First-principles data

## amorphous In-Ga-O with In:Ga = 1:2, Ga atom (bonded to 5 O; 2.87 Å from the defect) at an O vacancy holding one H (charge +1; as H on metal; the missing O was bonded to 3 Ga; nearest metals Ga at 1.9 Å, Ga at 2.3 Å, Ga at 2.7 Å, Ga at 2.9 Å and Ga at 2.9 Å)
r2SCAN results
remark: such values missed their lab check; a learned potential made the glass
⁷¹Ga quadrupole coupling constant (C_Q): -10.1 MHz
η (EFG): 0.48

## CZr (Fm-3m), Zn diffusion via vacancies, Zr-site substitutional–vacancy pair, vacancy also on the Zr site
PBEsol on r2SCAN geometries results
remark: not checked against measurements; a lower path may be missing; activation energies built on it missed their lab check
Em (3D): 4.94 eV
energy of the highest solute–vacancy exchange transition state above the lowest-energy solute–vacancy pair: 3.71 eV

## silicon vacancy near the interface of ZrO₂/SiO₂ on the (001) surface of Si, 1.7 Å into the Si from interface 1, upper (001) face of Si against SiO₂, site bonded to 4 Si, EF at the Si VBM, vs. Si
HISS results
remark: one site in one model; a nearby site is lower; a lower state of another sort isn't counted; the defect moves or rebonds away from this site; includes a wider rearrangement of the stack; not checked against measurements
formation energy of the +1 charge state: 3.22 eV

## amorphous mixed oxide of indium, gallium and zinc in the atomic proportions 1:2:1, O atom (bonded to 1 In and 2 Ga; 2.81 Å from the defect) at an O vacancy (charge 0; the missing O was bonded to 2 Ga and 1 Zn; nearest metals Zn at 1.6 Å, Ga at 1.7 Å, Ga at 2.3 Å, Ga at 2.8 Å and Zn at 3.7 Å)
LAK on r2SCAN geometries results
remark: such values missed their lab check; a learned potential made the glass
¹⁷O quadrupolar coupling constant C_Q: 5.83 MHz

## Ru(acac)2(CO)₂* → Ru(acac)(CO)₂* + acac* on Ru(0001)/B (23.9 B per nm²), 1.59 nm² cell, acac: acetylacetonate
harmonic transition-state theory on RPBE//rev-vdW-DF2 results
remark: the surface itself rearranges; the search may have missed a lower arrangement of the layer; only an estimate, as no saddle converged; may be too fast, as any rise to the separated fragments isn't counted
log₁₀ of the surface reaction probability per collision from the gas phase at 300 °C: -31.3

## wurtzite AlN (P63mc), Hf on Al's site next to Mg on Al's site, charge -1, spin 1/2, about Cs symmetry, nucleus: N with 4 Al at 1.87 to 1.90 Å, 3.55 Å from the atom with the most spin
DD-PBE0 on HSE06 geometries results
remark: the sign means little, as η is near 1
¹⁴N NQCC: 0.12 MHz

## Sn diffusion along the coincidence interface of Mo(001) with TiN(001), 8:9 heterointerface supercell, azimuthal angle 45°, misfit strain of -0.7% and -0.7% accommodated in TiN
RPBE results
remark: the same calculation in r2SCAN missed its lab check; an idealized interface
vacancy-mediated migration barrier of substitutional Sn on Mo sites along [010], as an Sn–vacancy pair: 2.44 eV
vacancy-mediated migration barrier of substitutional Sn on Mo sites along [-100], as an Sn–vacancy pair: 2.44 eV
migration activation energy Em of interstitial(cy) Sn parallel to [010]: 2.10 eV
migration activation energy Em of interstitial(cy) Sn parallel to [-100]: 2.10 eV

## clean m-HfO₂(-111), Si atom (bonded to 4 H, and to O of the surface) of intact adsorbed SiH4, surface coverage 0.76 nm⁻²
PBEsol ΔSCF on r2SCAN+rVV10 geometries results
remark: not checked against measurements; at best metastable, as a reacted form is lower
silicon 2p3/2 core-electron binding energy shift (ΔCEBE) from Si bonded to 4 H in gaseous SiH₄: -1.42 eV

## dissociation of adsorbed CH₃OH into adsorbed CH₃O and H on CH₂CHCH₂-precovered Mo(321) (2.7 CH₂CHCH₂ per nm²), 1.11 nm² surface supercell
r2SCAN+rVV10//rev-vdW-DF2 results
remark: the same calculation in rev-vdW-DF2 missed its lab check on clean surfaces' barriers; the layer rearranges into a higher form than its reference, and a lower one may exist
reverse activation barrier from the separately adsorbed products: 2.06 eV

## tungstenite (S₂W) (P6₃/mmc), Ti substitutional on W, μ_tot(q = 0) = 0 μB, μ_tot(q = -1) = 1 μB
HISS results
remark: such values missed their lab check
energy released on relaxing charge state 0 from the equilibrium geometry of charge state -1 to its own: 0.01 eV
HR factor, q = 0, starting at the q = -1 geometry: 0.45
effective phonon energy at charge 0, 0/-1 configuration coordinate: 21 meV
energy released on relaxing charge state -1 from the equilibrium geometry of charge state 0 to its own: 0.01 eV
HR factor, q = -1, starting at the q = 0 geometry: 0.46
effective phonon energy at charge -1, 0/-1 configuration coordinate: 21 meV

## non-crystalline InGaZnO₄, Ga atom (bonded to 4 O; 3.96 Å from the defect) at an O vacancy holding one H (charge -1; as H on metal; the missing O was bonded to 2 In, 1 Ga and 1 Zn; nearest metals In at 1.8 Å, Zn at 1.9 Å, Ga at 2.3 Å, In at 2.6 Å and Zn at 3.0 Å)
r2SCAN results
remark: such values missed their lab check; a learned potential made the glass; it may ionize in a larger cell; metals trap two of the electrons, and in HSE06 such forms are almost never as stable as charge +1
⁷¹Ga quadrupole coupling constant (C_Q): 26.3 MHz
η (EFG): 0.86

## intermediate of the gas-phase silylation Ir(EtCp)(CO)2 + SiH4 → Ir(SiH3)(CO)2 + EtCpH, singlet, whose only reacting bonds are the old Ir-C and the new Ir-Si; EtCpH: 1-ethylcyclopentadiene
PW6B95-D3(BJ)//ωB97X-D3(BJ) results
remark: not checked against measurements
H(298 K) − ΣH(free reactants, 298 K): 21.0 kJ mol⁻¹

## beta-N₄Si₃ (P6₃/m), P-Ti pair (P_Si–Ti_Si), charge 0, spin 1/2, about C1 symmetry, nucleus: Si with 4 N at 1.68 to 1.76 Å, 2.99 Å from the atom with the most spin
r2SCAN on HSE06 geometries results
Voronoi atomic spin population ρ: 0.017 electrons

## ferroelectric o-phase (Pca21) Hf₀.₅Zr₀.₅O₂ (001) layer between two grounded N-terminated TiN (111) contacts, 8 cation planes thick, ordered alloy, rock-salt TiN strained to fit the film, abrupt single-domain model, polarization counted from cubic fluorite, with 1 O added for each outermost cation at its top interface, polarized away from the top interface, at the interface that the polarization points away from
r2SCAN+rVV10 results
remark: not checked against measurements; an electrode reconstructed
film–electrode spacing, measured from the outermost cations to the first electrode plane: 3.78 Å
Δz_buckling (first electrode layer): 1.13 Å
net Bader charge on the half of the electrode adjacent to the interface: 9.37 e/nm²
Bader atomic charge averaged over the film's outermost O atoms: -1.14 e
furthest extent of the film's oxygen beyond its last cation layer towards the electrode: 4.13 Å

## amorphous In-Ga-Zn oxide (In:Ga:Zn = 1:4:1), Ga atom (bonded to 4 O; 3.11 Å from the defect) at interstitial H (charge +1; as a hydroxyl; nearest metals Ga at 2.3 Å, Zn at 2.4 Å, Zn at 2.4 Å, Ga at 2.7 Å and Ga at 3.0 Å)
HSE06 on r2SCAN geometries results
remark: such values missed their lab check; a learned potential made the glass
⁷¹Ga quadrupole coupling constant (C_Q): -13.0 MHz

## rutile GeO₂ (P4₂/mnm), N-N pair (N_O–N_O), charge -1, spin 1/2, about C1 symmetry, nucleus: Ge with 5 O at 1.89 to 1.90 Å and 1 N at 1.92 Å, 1.92 Å from the atom with the most spin
HSE06 results
remark: the isotropic part lacks core polarization
a_iso(⁷³Ge): 15.7 MHz
b(⁷³Ge) (hyperfine tensor with A∥ = a + 2b): 0.43 MHz

## gaseous nBuOH, name: 1-butanol
G0W0@ωB97X-D3(BJ)//ωB97X-D3(BJ) results
binding energy of the occupied level numbered 7 from the HOMO, degenerate sets counted once: 13.8 eV
binding energy of the occupied level numbered 8 from the HOMO, degenerate sets counted once: 15.0 eV
binding energy of the occupied level numbered 9 from the HOMO, degenerate sets counted once: 15.4 eV
binding energy of the occupied level numbered 10 from the HOMO, degenerate sets counted once: 16.0 eV
binding energy of the occupied level numbered 11 from the HOMO, degenerate sets counted once: 17.8 eV
binding energy of the occupied level numbered 12 from the HOMO, degenerate sets counted once: 19.3 eV

## hydrogen interstitial defect in amorphous In-Si-Zn oxide of metal composition In:Si:Zn = 3:1:2, mean over samples, Fermi level at the conduction band minimum, against ½H₂
DD-PBE0 results
remark: a learned potential made the glass; the activation energy is too high, to judge by measurements on In-Ga-Zn oxides
E_form,min + E_mig (long-range), charge +1: 0.66 eV

## a single Ti adatom at a close-packed step of fcc Co(100)
transition-state theory on RPBE results
remark: the same calculation in r2SCAN+rVV10 missed its lab check on barriers
step-edge diffusion hop rate per path along the lower side of the step at 25 °C: 1.7e+09 s⁻¹
step-edge diffusion hop rate per path along the lower side of the step at 100 °C: 7.2e+09 s⁻¹
step-edge diffusion hop rate per path along the lower side of the step at 250 °C: 3.8e+10 s⁻¹
step-edge diffusion hop rate per path along the lower side of the step at 400 °C: 9.5e+10 s⁻¹

## rhombohedral AlLaO₃ (R-3c), vanadium substitutional on Al, μ_tot(q = +1) = 1 μB, μ_tot(q = 0) = 2 μB
DD-r2SCAN results
remark: such values missed their lab check
vertical emission energy for recombination of a conduction band electron with the defect in charge state +1: 2.19 eV
vertical photoionisation energy for electron release from charge state 0: 4.33 eV
photon energy of vertical emission on hole capture at charge 0, if radiative: 1.91 eV
vertical optical ionization energy, hole to the valence band, initial charge state +1: 4.05 eV

## ScAl (Pm-3m), interstitial S, most stable site, S next to 2 Al and 4 Sc
r2SCAN results
shortest sulfur-aluminum distance: 2.22 Å
shortest sulfur-scandium distance: 2.43 Å
S offset from the nearest ideal Al position: 1.69 Å

## α-cristobalite SiO2(101) with 4.9 single silanols per nm², W atom (in C5O5W; bonded to 5 C, and to O of the surface) of the adsorbed product of the step W(CO)6 → W(CO)5* + CO, coverage 0.61 per nm²
r2SCAN+rVV10 results
remark: the product may have lower forms
minimum W–C bond length: 1.96 Å
longest W–C bond: 2.05 Å
W–O(surf) bond length: 2.31 Å
height relative to the topmost heavy atom of the surface before adsorption: 2.1 Å

## AlSb, interstitial Mn
r2SCAN+rVV10 with HSE06 band edges results
remark: a lower state may be missing; spin-orbit coupling matters here, and is left out; less sure for a partly filled d or f shell
double donor level (+/2+) above Ev: 0.76 eV
double donor level (+/2+) below Ec: 1.00 eV

## InP, P-vacancy pair (P_In–V_In), charge 0, spin 1/2, about Cs symmetry, nucleus: P with 4 P at 2.18 to 2.27 Å, part of the defect, 6.6 Å from the atom with the most spin
HSE06 results
remark: a lower, rearranged state exists
Voronoi atomic spin population ρ: 0.000 electrons

## V_O–H complex near the m-HfO₂(001)/a-SiO₂ interface, 1.5 Å from interface 1 in m-HfO₂
HSE06 results
remark: one site in one model; the passivant doesn't stay bonded at the defect; the defect moves or rebonds away from this site; its depth differs with its charge; this method missed its lab check
isotropic hyperfine coupling constant A_iso of the 177Hf nucleus with the most spin density, charge state +2: 258.7 MHz

## Si₂N₂O (amorphous, surface groups per nm²: 1.7 NH₂, 3.4 OH, 3.4 NH), etch step (*N)(*O)2Si(NH2) + HCl(g) → (*N)(*O)2SiCl + NH3(g) (HCl replacing NH2), Si site, starting coordination 2 O (1.63, 1.64 Å) + 2 N (1.71, 1.72 Å), rupture of the 1.71 Å bond, lateral cell area 1.18 nm²
rev-vdW-DF2//r2SCAN+rVV10 results
remark: r2SCAN+rVV10 missed its lab check on barriers; a higher saddle may lie on the way; its edge-sharing tetrahedra may be unusually reactive; one patch of a glass that a learned potential made; one site of one small amorphous model; the saddle covers only a later part of the step; the saddle covers only part of the step; the surface is metastable, as it has a lower form
reverse activation energy relative to the adsorbed products: 0.74 eV

## gas-phase ion-pair formation e⁻ + PtCl2(cod) → PtCl2⁻ + cod⁺ + e⁻, cod: 1,5-cyclooctadiene
r2SCAN-D4//ωB97X-D3(BJ) results
remark: not checked against measurements
0 K thermochemical threshold energy: 8.39 eV

## Au atom inserted into amorphous MoN, initially placed in the largest voids and relaxed, averaged over sites
PBEsol on r2SCAN geometries results
remark: not checked against measurements; a learned potential made the glass
dissolution energy relative to bulk Au: 1.47 eV

## La-doped polar orthorhombic Hf₀.₇₅Zr₀.₂₅O₂ (Pca2₁) with La on 6.25% of cation sites and charge-compensating vacancies on 1.56% of O sites, σ = 0, one Hf₂₃Zr₇La₂O₆₃ SQS supercell, coherent polarization reversal with polar/spacer layer exchange
PBEsol results
remark: not checked against measurements
transition-state energy for polarization switching, relative to the initial polar state: 57.4 meV per formula unit
total energy change on polarization reversal with the dopant configuration frozen: 28.7 meV per formula unit
half the switched polarization along c: 46.8 μC cm⁻²

## reaction Ni(CH2CHCH2)(Cp)* + O* → Ni(CH2CHCH2)* + cyclo[CH(O)CHCHCHCH]* on Ni(111)
harmonic transition-state theory on rev-vdW-DF2 results
remark: this method missed its lab check on barriers; the path may rise further; a lower minimum lies just before the saddle; only an estimate, as no saddle converged
log10 of the forward rate constant in s⁻¹ at 200 °C, per site at unit coverages: 8.7
log10 of the forward rate constant in s⁻¹ at 300 °C, per site at unit coverages: 9.3
log10 of the forward rate constant in s⁻¹ at 400 °C, per site at unit coverages: 9.7

## interstitial H near the interface of pseudomorphic Ge on Si(001), 7.3 Å into the Ge from interface 1, bonded to 2 Ge at charge +1, bonded to 1 Ge at charge -1
HSE06 results
remark: one site in one model
net spin moment, q = +1: 0.00 μ_B
nearest-neighbor distance of the H atom, to Ge, charge state +1: 1.635 Å
IAO charge of the H atom, charge state +1: -0.10 e

## the aqueous oxidation of the Si-Si bond of Si(SiH3)2F-SiH3 (a cluster model of silicon) by H2O2 with HCl, 3 further explicit waters, etchant at 1 mol/L, its parts already together, one-step oxidation
PBE0-D3(BJ)/SMD//B3LYP-D4 results
remark: this method missed its lab check
Gibbs free energy of the reactant complex relative to the separated reactants at 25 °C: 18.9 kJ mol⁻¹
Gibbs energy barrier ΔG‡ from separated reactants, Si-Si and O-O rupture with 2 Si-O bonds formed and 2 H transfers, 25 °C: 98.7 kJ mol⁻¹
G(product complex) − G(separated reactants) at 25 °C: -478.7 kJ mol⁻¹